First-principles data

With r2SCAN meta-GGA, we obtain for Fe2Tb2Si2C in C2/m a shear modulus of 77.8 GPa, an E-modulus of 188 GPa, a Poisson's ratio ν of 0.21, a density of 7.49 g/cm3, a bulk modulus (K) of 107 GPa and a universal elastic anisotropy (AU) of 0.46. Calculations on La2RhPt in P21/m with r2SCAN meta-GGA yield a shear modulus of 20.9 GPa, an E-modulus of 57.8 GPa, a Poisson's ratio ν of 0.39, a density of 9.76 g/cm3, a bulk modulus (K) of 82.9 GPa and a universal elastic anisotropy (AU) of 0.87. Calculations on YFeC in P42/mmc with r2SCAN meta-GGA yield a shear modulus of 62.8 GPa, an E-modulus of 160 GPa, a Poisson's ratio ν of 0.27, a density of 5.43 g/cm3, a bulk modulus (K) of 117 GPa and a universal elastic anisotropy (AU) of 1.2. Calculations on Pt3Mg3Y2La in Amm2 with r2SCAN meta-GGA yield a shear modulus of 27.2 GPa, an E-modulus of 73.8 GPa, a Poisson's ratio ν of 0.35, a density of 8.19 g/cm3, a bulk modulus (K) of 84.7 GPa and a universal elastic anisotropy (AU) of 0.26. Calculations on AgTaWO6 in P-31c with r2SCAN meta-GGA yield a shear modulus of 27.7 GPa, an E-modulus of 74.8 GPa, a Poisson's ratio ν of 0.35, a density of 7.92 g/cm3, a bulk modulus (K) of 59.9 GPa and a universal elastic anisotropy (AU) of 3.4. With r2SCAN+rVV10, we obtain for CsDyZnSe3 in Cmcm a shear modulus of 19.6 GPa, an E-modulus of 48.2 GPa, a Poisson's ratio ν of 0.23, a density of 5.61 g/cm3, a bulk modulus (K) of 28.2 GPa and a universal elastic anisotropy (AU) of 1.1. Measurements on CsDyZnSe3 (Cmcm) find a density of 5.59 g/cm³ (orthorhombic, 153 K, X-ray density from lattice parameters). Calculations on RuMn3N in Pmmm with r2SCAN meta-GGA yield a shear modulus of 101 GPa, an E-modulus of 245 GPa, a Poisson's ratio ν of 0.22, a density of 7.85 g/cm3, a bulk modulus (K) of 145 GPa and a universal elastic anisotropy (AU) of 0.18. Calculations on In4AsS3 in I4/mmm with r2SCAN meta-GGA yield a shear modulus of 29.2 GPa, an E-modulus of 76.8 GPa, a Poisson's ratio ν of 0.31, a density of 5.86 g/cm3, a bulk modulus (K) of 68.8 GPa and a universal elastic anisotropy (AU) of 0.05. With r2SCAN meta-GGA, we obtain for In2AuCa8 in C2/m a shear modulus of 16.6 GPa, an E-modulus of 41.6 GPa, a Poisson's ratio ν of 0.25, a density of 3.49 g/cm3, a bulk modulus (K) of 27.8 GPa and a universal elastic anisotropy (AU) of 0.64. With r2SCAN meta-GGA, we obtain for baghdadite (ZrCa3Si2O9) a shear modulus of 57.7 GPa, an E-modulus of 148 GPa, a Poisson's ratio ν of 0.28, a density of 3.49 g/cm3, a bulk modulus (K) of 113 GPa and a universal elastic anisotropy (AU) of 0.20. Experimentally, it has a density of 3.46 g/cm³ (baghdadite, synthetic). With r2SCAN+U, we obtain for WCoGdNaO6 in P21 a shear modulus of 64.0 GPa, an E-modulus of 167 GPa, a Poisson's ratio ν of 0.31, a density of 7.39 g/cm3, a bulk modulus (K) of 143 GPa and a universal elastic anisotropy (AU) of 0.04. With r2SCAN meta-GGA, we obtain for MnSrSbF in P4/nmm a shear modulus of 28.8 GPa, an E-modulus of 72.4 GPa, a Poisson's ratio ν of 0.26, a density of 5.32 g/cm3, a bulk modulus (K) of 49.3 GPa and a universal elastic anisotropy (AU) of 0.45. Calculations on Al2Sr3Sb4 in C2/c with r2SCAN+rVV10 yield a shear modulus of 22.9 GPa, an E-modulus of 57.7 GPa, a Poisson's ratio ν of 0.26, a density of 4.58 g/cm3, a bulk modulus (K) of 39.2 GPa and a universal elastic anisotropy (AU) of 0.44. Calculations on ZnK2Br4 in P21 with r2SCAN+rVV10 yield a shear modulus of 6.2 GPa, an E-modulus of 16.3 GPa, a Poisson's ratio ν of 0.31, a density of 3.43 g/cm3, a bulk modulus (K) of 14.2 GPa and a universal elastic anisotropy (AU) of 1.9. With r2SCAN meta-GGA, we obtain for Ca2MnIr3Ga4 in P-4m2 a shear modulus of 31.0 GPa, an E-modulus of 85.0 GPa, a Poisson's ratio ν of 0.37, a density of 9.04 g/cm3, a bulk modulus (K) of 109 GPa and a universal elastic anisotropy (AU) of 0.56. Calculations on CoLa2P in Amm2 with r2SCAN meta-GGA yield a shear modulus of 30.1 GPa, an E-modulus of 76.6 GPa, a Poisson's ratio ν of 0.27, a density of 6.31 g/cm3, a bulk modulus (K) of 54.4 GPa and a universal elastic anisotropy (AU) of 0.38.